Simulation summary

OH-terminated α-cristobalite SiO2(101) with 4.9 single Si-OH groups per nm², band of the bend of CH bonded to two C and Ru (mixed with the wag of CH2 bonded to two C; the 3rd highest in wavenumber of 8 such; one mode per cell) at the reacting site after the step Ru(chd)(CO)3 → Ru(chd)(CO)2* + CO (chd = 1,3-cyclohexadiene), 1.6 nm² cell by DFT (PBEsol) (remark: not checked against measurements; the product may have lower forms) => infrared intensity (per cell, field normal to the surface) 0.4 km/mol